Crystal  System  Theory  Remark  Result
CH3OH(ad) → CH3O(ad) + H(ad) on Cp/Ir(111) (Cp precoverage 1.9 × 10¹⁴ cm⁻²)  periodic surface cell of 1.61 square nanometres  r²SCAN+rVV10//rev-vdW-DF2  not checked against measurements; the layer has a lower arrangement that the search missed  ΔE_rxn (species adsorbed separately) -0.21 eV
Si(110):H (1 H per top Si)  etch step (*Si)(*SiH)2SiH + F2(g) → (*Si)(*SiH)SiHF + *SiHF (F2 breaking the Si-Si chain bond), lateral cell size: 1.25 nm²  HSE06-D3(BJ)//r²SCAN+rVV10 with a CCSD(T) cluster correction  not checked against measurements; the molecule's second half may instead land elsewhere or escape  relative energy of the product (separated reactants = 0) -6.92 eV
reaction Rh(Cp)* + O* → Rh(cyclo[CCHCHCHCH])* + OH* on Rh(100)  -  rev-vdW-DF2  this method puts whole depositions too far uphill; an adsorbate's ring lies on the surface, and has nearly left its metal  ΔE_rxn (species adsorbed separately) -0.14 eV
reaction Al(CH3CH(CH2)CH3)2Cl* → Al(CH3CH(CH2)CH3)Cl* + CH3CH(CH2)CH3* on Al/Cu-terminated η2-CuAl(001) (axes b < c < a)  -  optB88-vdW//rev-vdW-DF2  this method puts whole depositions too far uphill  ΔE_rxn (species adsorbed separately) -0.16 eV
reaction HfHCpN* → HfCpN* + H* on Hf/N-terminated HfN(100)  -  r²SCAN+rVV10//rev-vdW-DF2  this method puts whole depositions too far uphill  ΔE_rxn (species adsorbed separately) 0.79 eV
the reaction CH3OH* → CH3O* + H* on Ru(0001) precovered with 5.9 O per nm²  1.02 nm² cell  r²SCAN+rVV10//rev-vdW-DF2  not checked against measurements  ΔE_rxn (species adsorbed separately) 0.15 eV
elementary reaction ZrCl4(ads) + AlCl2(ads) → AlCl3(ads) + ZrCl3(ads) on the Al-terminated (110) surface of ZrAl3 (D0_23)  -  rev-vdW-DF2  this method puts whole depositions too far uphill  ΔE_rxn (species adsorbed separately) 0.49 eV
otherwise uncovered Si0.5Ge0.5(001)-2×1, commensurate with the silicon lattice at −2.0% strain  reaction SiH2* → SiH* + H* (decomposition of an adsorbed fragment; the group's H moves to a surface Si atom that is two bonds from its site) bridging the two atoms of one dimer (Si and Si), 2.36 nm² simulation cell  RPBE//r²SCAN+rVV10  not checked against measurements; one random arrangement of the alloy; the path was followed in a higher electronic state  reaction energy (negative = exothermic) 0.21 eV
decomposition step of surface-bound cyclic C(CH2CH3)CH2CH2CH2CH2 to cyclic C(CH2CH3)CH2CH2CH2CH plus adsorbed H on Co/Si-terminated CoSi2(110)  -  rev-vdW-DF2  not checked against measurements  ΔE_rxn (species adsorbed separately) -0.18 eV
the reaction CHCHN* → HCN* + CH* on Ni/Si-terminated NiSi(010) (axes b < a < c)  -  rev-vdW-DF2  not checked against measurements  ΔE_rxn (species adsorbed separately) 0.25 eV
amorphous SiO2 with 4.1 OH per nm²  reaction O-H* + O-SiHMe(OEt)* → (O)2SiHMe* + EtOH (later ligand exchange; following O-H* + SiHMe(OEt)2 → O-SiHMe(OEt)* + EtOH; the grafted Si is bonded to one O of the surface), 1.45 nm² cell  HSE06-D3(BJ)//r²SCAN+rVV10 with a ωB97M-V cluster correction  not checked against measurements; one patch of a glass that a learned potential made; the reference surface relaxed to a lower form  reaction energy to the separated products 0.87 eV; ΔE_rxn to the adsorbed products, prior to product desorption 0.42 eV; energy change on desorption of the product molecule (adsorbed → gas) 0.45 eV
4H-SiC(0001) with one OH on each top Si atom  reaction O-H* + WF6 → O-WF5* + HF (first ligand exchange), 0.98 nm² simulation cell  HSE06-D3(BJ)//r²SCAN+rVV10  not checked against measurements; on the hexagonally stacked one of this polytype's two terraces  energy of the separated products relative to the separated reactants -0.05 eV; energy of the adsorbed products relative to the separated reactants, before desorption -0.26 eV; energy needed to release the adsorbed product into the gas phase 0.21 eV
hydroxylated monoclinic HfO2(-111), with 2.3 terminal OH and 2.3 bridging OH per nm²  reaction O-H* + Mn(EtCp)2 → O-Mn(EtCp)* + EtCpH (first ligand exchange), 1.31 nm² cell  HSE06-D3(BJ)//r²SCAN+rVV10  not checked against measurements; the gas's spin state is unsure  energy of the separated products relative to the separated reactants -1.33 eV; reaction energy at the most stable site found, from separated reactants to separated products -1.47 eV; energy of the adsorbed products relative to the separated reactants, before desorption -1.93 eV
GaAs(110), with one OH on each top Ga and one H on each top As  etch step *Ga + *AsH + HCl(g) + H2O(g) → *Ga-Cl + *AsH-H + H2O(g) (HCl splitting its H-Cl bond over Ga and AsH, with H2O as the proton's relay), 1.35 nm² cell  RPBE//r²SCAN+rVV10  not checked against measurements; other bonds change too; the surface is metastable, as it has a lower form  reaction energy from the separated reactants to the separated products, at the best site found 0.67 eV
bare anatase TiO2(101)  reaction SiH2Cl2 → SiH2Cl* + Cl* (dissociative adsorption), computational cell spanning 1.16 nm^2  RPBE//r²SCAN+rVV10  not checked against measurements; other bonds change too  final-state energy referenced to the separated reactants -0.01 eV
(2×1) Ge(100) with one hydrogen atom chemisorbed on each atom of the surface dimers  etch step (*Ge)Ge(OH)3 + H2O(g) → *GeH + Ge(OH)4(g) (H2O breaking the last Ge-Ge back bond; once the site has reacted with 2 H2O), lateral cell size: 1.28 nm²  HSE06-D3(BJ)//r²SCAN+rVV10 with a ωB97M-V cluster correction  not checked against measurements; may include the relief of strain in an etched pit  ΔE_rxn with reactants and products at infinite separation 0.27 eV; reaction energy before product desorption (relative to isolated reactants) -0.28 eV; energy required to desorb the volatile reaction product 0.55 eV
SiH3Cl* → SiH2Cl* + H* over Si-terminated Mo3Si(110) in the presence of 3.7 PF3 per nm²  periodic surface cell of 1.35 square nanometres  r²SCAN+rVV10//rev-vdW-DF2  not checked against measurements; the layer rearranges into a higher form than its reference, and a lower one may exist  ΔE_rxn (species adsorbed separately) -0.06 eV
fluorinated α-Al2O3(0001), θ(F) = 15.3 nm⁻²  ligand transfer F* + TiCl4 → Cl* + TiFCl3, which hands Cl to a top Al atom (originally bonded to 3 O and 3 F; already with 2 Cl in place of as many F), in-plane supercell area: 1.37 nm2  HSE06-D3(BJ)//r²SCAN+rVV10  not checked against measurements; a surface atom is also pulled from its site; the product has a lower form  ΔE (separated reactants → separated products) 2.26 eV; energy of the desorbed gaseous product relative to its adsorbed state 1.38 eV
Al3O3N in the amorphous state  reaction Al-N + NH3 → Al-NH2 + H-N of one molecule with one Al-N bond, at one 2.04 Å Al–N bond selected for a low transition-state energy, attacked Al coordinated by 1 O and 3 N, leaving N by 4 Al at 107°, 110° and 112° to that bond  rev-vdW-DF2 on r²SCAN+rVV10 geometries  the same calculation in r2SCAN+rVV10 missed its lab check on reaction energies; a learned potential made the glass; other bonds change too; the search is unsure in glasses with a metal  ΔEr with respect to the isolated gas molecule and the empty glass host (exothermic if < 0) 0.38 eV
the reaction COH* → OH* + C* on Al-terminated Ni2Al3(10-11)  -  RPBE//rev-vdW-DF2  not checked against measurements  ΔE_rxn (species adsorbed separately) -2.19 eV
splitting of chemisorbed MoF6 into adsorbed MoF5 and a fluorine adatom on Si-terminated Mo5Si3(110)  -  RPBE//rev-vdW-DF2  this method puts whole depositions too far uphill  ΔE_rxn (species adsorbed separately) -0.85 eV
adsorbate-free Co(0001)  reaction ZnEt* → Zn* + Et* (further dissociation; following ZnEt2 → ZnEt* + Et*; the grafted Zn is bonded to three Co of the surface), 0.84 nm² simulation cell  rev-vdW-DF2//r²SCAN+rVV10  not checked against measurements  reaction energy (negative = exothermic) 0.23 eV; ΔE_rxn, product at the best site found 0.11 eV
GeSe in the amorphous state  reaction Ge-Se + CH3OH → Ge-OCH3 + H-Se of one molecule with one Ge-Se bond, attack on the Ge of an GeSe4 unit at one 2.36 Å bond chosen for a low saddle point, leaving Se shared by 2 Ge with a bridging angle of 97°  r²SCAN on r²SCAN+rVV10 geometries  the same calculation in r2SCAN+rVV10 missed its lab check on reaction energies; a learned potential made the glass  ΔEr with respect to the isolated gas molecule and the empty glass host (exothermic if < 0) 0.81 eV
splitting of chemisorbed CH3CH(CH2)NC(CH3)NC(CH3)CH3 into adsorbed CH3C(CH3)NC(CH3)NCH(CH2)CH2 and a hydrogen adatom on Al-terminated NiAl(100)  -  r²SCAN+rVV10//rev-vdW-DF2  not checked against measurements  ΔE_rxn (species adsorbed separately) -0.61 eV
SiH2Cl2(ads) → SiH2Cl(ads) + Cl(ads) on C54 TiSi2(111) (Si termination, CH3CH(CH3)O precoverage 4.4 nm⁻²)  periodic surface cell of 1.36 square nanometres  optB88-vdW//rev-vdW-DF2  not checked against measurements; the surface itself rearranges; the layer rearranges into a lower form than its reference; an adsorbed state may be short-lived; the layer rearranges into a higher form than its reference, and a lower one may exist; the layer has a lower arrangement that the search missed; the search may have missed a lower arrangement of the layer  ΔE_rxn (species adsorbed separately) 0.67 eV
ZnSnO3 in the amorphous state  reaction Sn-O + H2O → Sn-OH + H-O of one molecule with one Sn-O bond, 2 typical bonds, averaged  PBE0-D3(BJ) on r²SCAN+rVV10 geometries  the same calculation in r2SCAN+rVV10 missed its lab check on reaction energies; a learned potential made the glass; the search is unsure in glasses with a metal; many such bonds gave no path; at some sites the attacked bond doesn't fully break  ΔEr with respect to the isolated gas molecule and the empty glass host (exothermic if < 0) 1.09 eV
reaction AlH(acac)* → Al(acac)* + H* on Al/Cu-terminated θ-CuAl2(101)  acac: acetylacetonate  rev-vdW-DF2  this method puts whole depositions too far uphill  ΔE_rxn (species adsorbed separately) 0.38 eV
elementary step CF* -> C* + F* on the Pt(111) surface  -  r²SCAN+rVV10//rev-vdW-DF2  not checked against measurements  ΔE_rxn (species adsorbed separately) 0.99 eV
reaction Ta((CH3)3CN)(HN(CH3)2)N* → Ta((CH3)3CN)N* + HN(CH3)2* on N-terminated ε-TaN(10-11)  -  r²SCAN+rVV10//rev-vdW-DF2  this method puts whole depositions too far uphill  ΔE_rxn (species adsorbed separately) 0.02 eV
AlHCl* → AlCl* + H* on Al/Ru-terminated RuAl(110)  -  r²SCAN+rVV10//rev-vdW-DF2  this method puts whole depositions too far uphill; the slab's lower magnetic state isn't used  ΔE_rxn (species adsorbed separately) 0.06 eV
surface step H2O* + Cl* → HCl* + OH* on an Mo(110) slab carrying 8.9 preadsorbed Cl atoms per nm²  periodic surface cell of 1.12 square nanometres  r²SCAN+rVV10//rev-vdW-DF2  not checked against measurements; the layer rearranges into a higher form than its reference, and a lower one may exist  ΔE_rxn (species adsorbed separately) -0.04 eV
*HfF2 + *H → *HfF + *HF over Si-terminated HfSi(210) (cell axes b < c < a)  -  rev-vdW-DF2  this method puts whole depositions too far uphill  ΔE_rxn (species adsorbed separately) 2.32 eV